Calculated properties

Within HSE06, the (11-20) surface of trigonal HfPd2P2 (P-3m1) (d_slab = 5.8 Å) is found to have a calculated band gap of 0.00 eV.
Within HSE06, orthorhombic CaPdNiAl5 (Imm2) is found to have a calculated band gap of 0.00 eV.
Within HISS, a slab cut parallel to the (001) plane of BaNiGe (thickness ≈ 8 Å, indices referred to the ordered cell, Si substituted for the outermost Ge) is found to have a work function of 4.08 eV.
Within HSE06, a substitutional Mg impurity at the Au site in trigonal Ba3Au2Zn2As4 (P-3m1) (1 out of 6) is found to have a calculated gap between filled and empty levels of 0.000 eV.